Computed values

## In$_{2}$BiSb (P-4m2)
PET-OMAD-S (machine-learned potential) results
highest zone-centre vibration of the computed cell: 167.2 cm⁻¹
energy of mixing from InSb and InBi in the F-43m structure: 4.643 meV/atom

## InAl$_{2}$GaP$_{3}$As (Amm2)
MACE-MPA-0+D3(BJ) (machine-learned potential) results
highest zone-centre vibration of the computed cell: 430.4 cm⁻¹
energy of mixing from InGa3P3As and InAl3P3As in the Amm2 structure: -2.791 meV/atom

## LaCo$_{2}$NiC (P4/mmm)
PET-OMat-S (machine-learned potential) results
highest zone-centre vibration of the computed cell: 485.0 cm⁻¹

## Fr2NaGaCl6 (Fm-3m)
r²SCAN results
highest zone-centre vibration of the computed cell: 282.2 cm⁻¹